DFT results

Within DFT (PBEsol), CoNi2Si6 (space group Immm) (-0.5% biaxial strain in the (001) plane) is found to have a density of states within about 0.2 eV of the Fermi energy of 0.134 states/eV per atom.
Within LDA (VWN), beta-In2Se3 (space group R-3m) (on the lattice of Sb2Se3) (remark: doubtful) is found to have a density of states within about 0.2 eV of the Fermi energy of 0.109 states/eV per atom.
Within DFT (r2SCAN), Na$_{2}$NF (space group P$\bar{6}$m2, #187) (at 5 GPa) is found to have a density of states within about 0.2 eV of the Fermi energy of 0.255 states/eV per atom.
rock-salt titanium nitride (space group Fm$\bar{3}$m, #225) was studied in rev-vdW-DF2, where its density of states within about 0.2 eV of the Fermi energy equals 0.418 states/eV per atom and its Fermi-surface average of v$_{F}$ equals 7.091 10⁵ m/s.
Within WC, Co2ZrSi2 (space group I4/mmm) (-2.25% uniaxial strain along [110]) is found to have a density of states within about 0.2 eV of the Fermi energy of 0.469 states/eV per atom.
ScB$_{2}$N$_{3}$ (space group Fmm2, #42) (on the lattice of AlB2N3) was studied in rev-vdW-DF2, where its density of states within about 0.2 eV of the Fermi energy equals 0.201 states/eV per atom.
Within DFT (PBE), Ni2GaBi (space group Pmn21) (-0.75% uniaxial strain along [001]) is found to have a density of states within about 0.2 eV of the Fermi energy of 0.609 states/eV per atom, an energy relative to the unstrained structure of 0.197 meV atom⁻¹ and a uniaxial stress (tension positive) of -0.626 GPa.
Measurements on SrRuO3 (perovskite, Pnma) find an ordered moment of 1.4 μB (for Ru, neutron diffraction). Within WC, SrRuO3 (space group I4/mcm) is found to have a density of states within about 0.2 eV of the Fermi energy of 0.483 states/eV per atom, a spin polarization near E$_{F}$ of -28.58 % and a maximum local spin moment of 1.120 μ_B.
Within DFT (PBE), FePd$_{2}$PtNi$_{4}$ (space group P4mm, #99) is found to have a density of states within about 0.2 eV of the Fermi energy of 1.235 states/eV per atom, a spin polarization near E$_{F}$ of -60.51 % and a maximum local spin moment of 3.014 μ_B.
Within DFT (PBE), TiTaAl$_{6}$ (space group Cmmm, #65) (-3% biaxial strain in the (001) plane, other dimensions held) is found to have a density of states within about 0.2 eV of the Fermi energy of 0.291 states/eV per atom.
Within DFT (LDA), Rb$_{2}$PbClF$_{6}$ (space group Fm$\bar{3}$m, #225) is found to have a density of states within about 0.2 eV of the Fermi energy of 0.726 states/eV per atom.
In experiments on CoPd (phase not stated), the ordered moment is 1.97 μB (for Co, neutron diffraction). Within DFT (PBEsol), CoPd (space group P$\bar{3}$m1, #164) is found to have a density of states within about 0.2 eV of the Fermi energy of 1.217 states/eV per atom, a spin polarization near E$_{F}$ of -57.73 % and a maximum local spin moment of 1.933 μ_B.
Si$_{3}$CGe$_{2}$ (space group P3m1, #156) was studied in TPSS, where its density of states within about 0.2 eV of the Fermi energy equals 0.128 states/eV per atom.
WCu (space group Pm$\bar{3}$m, #221) was studied in DFT (PBEsol), where its density of states within about 0.2 eV of the Fermi energy equals 1.073 states/eV per atom, its Fermi-surface average of v$_{F}$ equals 4.014 10⁵ m/s and its total energy with respect to the CuPt structure type equals 187.3 meV atom⁻¹.
Pb2RuHfO6 (space group I4/m, No. 87) was studied in DFT (PBEsol), where its density of states within about 0.2 eV of the Fermi energy equals 0.302 states/eV per atom, its spin polarization near E$_{F}$ equals -84.90 % and its maximum local spin moment equals 1.350 μ_B.
Within DFT (LDA), Ti$_{2}$Ni (space group I4/mcm, #140) (on the lattice of Zr2Ni) is found to have a density of states within about 0.2 eV of the Fermi energy of 2.017 states/eV per atom.
CsCl-type YRh (at 8 GPa) was studied in DFT (LDA) (remark: doubtful), where its density of states within about 0.2 eV of the Fermi energy equals 0.502 states/eV per atom and its Fermi-surface average of v$_{F}$ equals 4.948 10⁵ m/s.
Within PBEsol+D3, gallium arsenide (space group Fm$\bar{3}$m, #225) (on the lattice of InAs) is found to have a density of states within about 0.2 eV of the Fermi energy of 0.656 states/eV per atom and a Fermi-surface average of v$_{F}$ of 8.733 10⁵ m/s.
Within DFT (LDA), CoRh (space group P3m1, #156) (on the lattice of CoFe) (remark: doubtful) is found to have a density of states within about 0.2 eV of the Fermi energy of 1.305 states/eV per atom, a spin polarization near E$_{F}$ of -8.24 % and a maximum local spin moment of 1.290 μ_B.
Within DFT (PBEsol), FeMn$_{2}$Pt (space group Pmmm, #47) (remark: not the ground state; doubtful) is found to have a density of states within about 0.2 eV of the Fermi energy of 1.041 states/eV per atom, a Fermi-surface average of v$_{F}$ of 2.976 10⁵ m/s, a spin polarization near E$_{F}$ of 39.37 % and a maximum local spin moment of 1.385 μ_B.
HfTaMo$_{2}$ (space group P4/mmm, #123) (on the lattice of TiTaMo2) was studied in DFT (PBEsol), where its density of states within about 0.2 eV of the Fermi energy equals 1.021 states/eV per atom, its Fermi-surface average of v$_{F}$ equals 5.407 10⁵ m/s, its unscreened plasma energy averaged over polarisation directions equals 8.421 eV, its ω$_{p}$ (basal plane) equals 8.413 eV, its c-axis Drude plasma frequency equals 8.438 eV and its mean ρ$_{0}$ × λ over crystal directions equals 4.929 10⁻¹⁶ Ω m².
Within DFT (r2SCAN), AgCuPdSn (space group Pm) (-2.4% biaxial strain in the (100) plane) is found to have a density of states within about 0.2 eV of the Fermi energy of 0.329 states/eV per atom, an energy relative to the unstrained structure of 9.252 meV atom⁻¹ and a ⟨σ$_{∥}$⟩ (tension positive) of -3.711 GPa.
LuBiTi$_{2}$O$_{6}$ (space group P4/mmm, #123) was studied in DFT (r2SCAN), where its density of states within about 0.2 eV of the Fermi energy equals 0.617 states/eV per atom.
cubic trivanadium silicide (+3% biaxial strain in the (001) plane, other dimensions held) was studied in DFT (PBEsol), where its density of states within about 0.2 eV of the Fermi energy equals 1.409 states/eV per atom and its ⟨σ$_{∥}$⟩ (tension positive) equals 11.88 GPa.
Within LDA+SOC, Ca7La (space group P-6m2) (-3% biaxial strain in the (0001) plane, other dimensions held) is found to have a density of states within about 0.2 eV of the Fermi energy of 1.538 states/eV per atom.
dinickel germanide (space group P6$_{3}$/mmc, #194) (at 6 GPa) was studied in vdW-DF, where its density of states within about 0.2 eV of the Fermi energy equals 0.658 states/eV per atom.
Within DFT (PBEsol), MgPbBi$_{2}$ (space group P4/mmm, #123) (+2.4% biaxial strain in the (001) plane) is found to have a density of states within about 0.2 eV of the Fermi energy of 0.488 states/eV per atom and a ⟨σ$_{∥}$⟩ (tension positive) of 0.947 GPa.
Within DFT (r2SCAN), TiMnSi$_{2}$ (space group Pmn2$_{1}$, #31) is found to have a density of states within about 0.2 eV of the Fermi energy of 0.639 states/eV per atom, a spin polarization near E$_{F}$ of -30.42 % and a maximum local spin moment of 2.309 μ_B.
ordered BaHf$_{0.5}$Zr$_{0.5}$Te$_{3}$ (space group P$\bar{3}$m1, #164) (at 3 GPa) was studied in RPBE, where its density of states within about 0.2 eV of the Fermi energy equals 0.383 states/eV per atom.
ZrSnTe4 (space group P-3m1) (+1% biaxial strain in the (0001) plane, other dimensions held) was studied in vdW-DF-cx, where its density of states within about 0.2 eV of the Fermi energy equals 0.324 states/eV per atom.
GeAs$_{2}$S$_{2}$Te$_{2}$ (space group I$\bar{4}$m2, #119) (on the lattice of GeSb2S2Te2) was studied in DFT (PBE) (remark: doubtful), where its density of states within about 0.2 eV of the Fermi energy equals 0.386 states/eV per atom.
InVP2I2 (space group P-6m2, No. 187) was studied in PBE+D3(BJ), where its density of states within about 0.2 eV of the Fermi energy equals 0.456 states/eV per atom.